DFT results

potassium zirconate in #62 by r2SCAN (on a learned potential's structures, which DFT didn't relax again where its forces were small, with any size correction from that potential's own relaxations) → lowest energy barrier for long-range migration of interstitial Cu 1.037 eV